Computed values

LiSr2NSe in P4/mmm was studied in HSE06, where its theoretical lowest direct bandgap equals 1.256 eV and its median optical transition energy equals 5.807 eV.

TlPF6 in R-3m was studied in rVV10, where its theoretical lowest direct bandgap equals 5.751 eV.

Within HSE06, Mg₂HfO₄ in Fd3̄m is found to have a theoretical lowest direct bandgap of 6.282 eV.

CdZn₂Se₂Te in P3m1 was studied in HSE06, where its theoretical lowest direct bandgap equals 0.741 eV and its directional harmonic mean hole mass ⟨1/m_h*⟩⁻¹ equals 0.287 m₀.

irarsite (IrAsS) in P2₁3 was studied in PBEsol, where its theoretical lowest direct bandgap equals 2.038 eV.

Within DD-RSH-CAM, CsZnCuSe₂ in Cmme is found to have a theoretical lowest direct bandgap of 4.165 eV.

Within M08-SO, Zr₃SSe₅ in P3m1 is found to have a theoretical lowest direct bandgap of 4.072 eV.

Within RS-DDH, CsKPb₂O₃ in C2 is found to have a theoretical lowest direct bandgap of 3.103 eV.

GeSi₂ in P2/m was studied in HSE06, where its theoretical lowest direct bandgap equals 1.169 eV.

Within HSE06, Be2CdZnO4 in P3m1 is found to have a theoretical lowest direct bandgap of 1.905 eV and a directional harmonic mean hole mass ⟨1/m_h*⟩⁻¹ of 1.228 m₀.

Within r2SCAN, Sr₂GeO₄ (strontium orthogermanate) in P2₁/m (pressurized to 6 GPa) is found to have a theoretical lowest direct bandgap of 4.761 eV.

As measured, Al0.2Ga0.8As (alloy, F-43m) has a band gap of 1.7 eV (film, host layers of quantum well solar cell). Within PBEsol, Ga₄AlAs₅ in R3m is found to have a theoretical lowest direct bandgap of 0.591 eV.

La₃ScS₆ in P3m1 was studied in SCAN0, where its theoretical lowest direct bandgap equals 3.769 eV.

Within LDA+SOC, Ga₂TeS in R3m (pressurized to 4 GPa) is found to have a theoretical lowest direct bandgap of 0.244 eV.

Within TM, B4P2AsSb in P-4m2 (-4.5% uniaxial strain along [001], other dimensions held) is found to have a theoretical lowest direct bandgap of 0.450 eV.

CsRbLi4BiSb in Pmm2 (at 8 GPa) was studied in MS2, where its theoretical lowest direct bandgap equals 1.228 eV.